DFT results

Within r2SCAN, MgScZr<sub>6</sub> in Amm2 is found to have a states at the Fermi level of 0.91 per eV per atom.

Within r2SCAN, Hf<sub>2</sub>InNb in P4/mmm is found to have a mean Bader charge (Hf) of 0.78 e, a mean Bader charge (Nb) of -0.57 e and a mean Bader charge (In) of -0.99 e.

Within r2SCAN with spin–orbit coupling, C8H12S2 in Cmce is found to have a valence spin splitting of 0.00 meV, a valence spin splitting coefficient α of 0.00 eV Å, a conduction spin splitting of 0.00 meV and a conduction spin splitting coefficient α of 0.00 eV Å.

C<sub>18</sub>Mn<sub>13</sub>Y<sub>10</sub> in I-43m was studied in r2SCAN, where its magnetisation equals 0.11 T and its spin polarisation at Fermi level equals -6 %.

Within r2SCAN, HK<sub>5</sub>O<sub>5</sub>Si in C2/m is found to have a mean Bader basin volume (K) of 19.4 Å³, a mean Bader basin volume (H) of 3.3 Å³, a mean Bader basin volume (Si) of 2.9 Å³ and a mean Bader basin volume (O) of 18.8 Å³.

Within r2SCAN, Rh<sub>2</sub>Si<sub>3</sub>Y<sub>2</sub> in Cmcm is found to have a mean Bader charge (Y) of 1.68 e, a mean Bader charge (Rh) of -0.95 e and a mean Bader charge (Si) of -0.49 e.

Within r2SCAN, CoMgY<sub>3</sub> in P-1 is found to have a plasma frequency of 1.60 eV, a rms Fermi velocity of 1.73 ×10⁵ m/s, a resistivity times mean free path of 36.4 ×10⁻¹⁶ Ω m², a lowest plasma frequency of 1.34 eV, a highest plasma frequency of 1.86 eV and a resistivity times mean free path along best axis of 28.9 ×10⁻¹⁶ Ω m².

Within r2SCAN, EuGeLi<sub>2</sub>S<sub>2</sub>Se<sub>2</sub> in C2 is found to have an electrons per atom (filled shells, Se 4p) of 4.7, a band centre from the valence band top (filled shells, Se 4p) of -3.59 eV, an electrons per atom (filled shells, S 3p) of 4.8 and a band centre from the valence band top (filled shells, S 3p) of -3.95 eV.

Within r2SCAN+rVV10, ordered Y<sub>3</sub>AsTe<sub>0.5</sub>Se<sub>1.5</sub> in C2/m is found to have a unscreened plasma energy of free electrons of 3.49 eV, a least unscreened plasma energy over polarisations of 2.93 eV, a lowest plasmon of 1.96 eV, a width of clear window above plasmon of 0.00 eV, a plasmonic quality −ε1/ε2 at 633 nm of 0.04 and a sunlight absorbed by an opaque piece of 49 %.

AlCaGa<sub>3</sub>Ir in Pmma was studied in r2SCAN, where its reflectance (450 nm) equals 59 %, its reflectance (550 nm) equals 54 %, its reflectance (633 nm) equals 54 % and its reflectance (650 nm) equals 53 %.

Ba3Pt4Sn4 in Immm was studied in r2SCAN, where its interband ε2 (3 eV) equals 6.7 and its interband ε2 (5 eV) equals 5.5.

Within r2SCAN, Sr3Rh7Ga2 in R-3m is found to have a plasma frequency of 2.61 eV, a rms Fermi velocity of 3.80 ×10⁵ m/s, a resistivity times mean free path of 29.1 ×10⁻¹⁶ Ω m², a lowest plasma frequency of 2.05 eV, a highest plasma frequency of 2.85 eV and a resistivity times mean free path along best axis of 25.1 ×10⁻¹⁶ Ω m².

Ag<sub>4</sub>ScY in Cmmm was studied in r2SCAN, where its interband ε2 (0.5 eV) equals 18, its interband ε2 (0.75 eV) equals 13, its interband ε2 (1 eV) equals 15, its interband ε2 (1.25 eV) equals 20, its interband ε2 (1.5 eV) equals 18 and its interband ε2 (2 eV) equals 20.

C15H9Br3N2O2 in P1 was studied in r2SCAN+rVV10 shifted to the HSE06 gap, where its refractive index at 589 nm (at 45° from c) equals 1.78, its refractive index at 589 nm (at 39° from b) equals 1.87 and its refractive index at 589 nm (along a) equals 2.04.

Hf3Ti2Al4 in C2/m was studied in r2SCAN, where its elastic constant (C44) equals 75.2 GPa, its elastic constant (C55) equals 90.9 GPa, its elastic constant (C66) equals 105 GPa, its elastic constant (C15) equals -8.9 GPa, its elastic constant (C25) equals -1.2 GPa and its elastic constant (C35) equals -10.5 GPa.

Within HSE06, CaIn<sub>2</sub>P<sub>2</sub> in R-3m is found to have a theoretical band gap of 1.1 eV.